[r2SCAN-D4//ωB97X-D3(BJ)] pre-reactive complex for gas-phase ligand exchange between ScBr₃ and Ga(CH₃)₃ to form Sc(CH₃)Br₂ and Ga(CH₃)₂Br, S = 0 (remark: not checked against measurements): enthalpy at 298 K relative to the separated reactants = -82.8 kJ/mol
[PBE0-D3(BJ)//ωB97X-D3(BJ)] product complex of the gas-phase ligand exchange Cu(iPr-amd) + TiCl4 → CuCl + Ti(iPr-amd)Cl3, singlet; iPr-amd: N,N'-diisopropylacetamidinate (remark: not checked against measurements): enthalpy at 298 K relative to the separated reactants = -235.7 kJ/mol
[PW6B95-D3(BJ)//ωB97X-D3(BJ)] reactant complex of the gas-phase ligand exchange NbH3Cp2 + AlCl3 → NbH3CpCl + AlCpCl2, S = 0 (remark: not checked against measurements): enthalpy at 298 K relative to the separated reactants = -139.3 kJ/mol
[PW6B95-D3(BJ)//ωB97X-D3(BJ)] intermediate of the gas-phase ligand exchange Nb((CH3)3CN)(N(CH3)2)3 + BCl3 → Nb((CH3)3CN)(N(CH3)2)2Cl + BCl2N(CH3)2, S = 0, new bonds formed and old bonds not yet broken (remark: not checked against measurements): enthalpy at 298 K relative to the separated reactants = -184.5 kJ/mol
[PW6B95-D3(BJ)//ωB97X-D3(BJ)] the reactant complex of the gas-phase ligand exchange SiH2I2 + Al(C2H5)3 → SiH2ICH2CH3 + Al(C2H5)2I, singlet (remark: not checked against measurements): enthalpy at 298 K relative to the separated reactants = -38.1 kJ/mol
[ωB97M-V//ωB97X-D3(BJ)] post-reaction complex of the ligand exchange WH₃F₃ + BH₃ → WH₄F₂ + BH₂F in the gas phase, S = 0 (remark: not checked against measurements): enthalpy at 298 K relative to the separated reactants = -106.7 kJ/mol
[PW6B95-D3(BJ)//ωB97X-D3(BJ)] reactant complex of the gas-phase insertion NbH3Cp2 + SiCl2 → NbH2(SiHCl2)Cp2, S = 0 (remark: not checked against measurements): enthalpy at 298 K relative to the separated reactants = -89.9 kJ/mol
[ωB97M-V//ωB97X-D3(BJ)] the reactant complex of the gas-phase protolysis Hf(N(CH3)2)3Cp + HCOOH → Hf(N(CH3)2)3(HCOO) + CpH, singlet (remark: not checked against measurements): enthalpy at 298 K relative to the separated reactants = -53.5 kJ/mol